Simulation summary

otherwise clean InAs(111)B-2×2, reaction H* → H(g) (desorption of a radical) at a surface As adatom, a neighbouring As bears nothing, 1.92 nm² cell / rev-vdW-DF2//r2SCAN+rVV10 (remark: not checked against measurements; includes a rearrangement of the surface; the surface rearranged as it relaxed) / energy cost of desorption 1.40 eV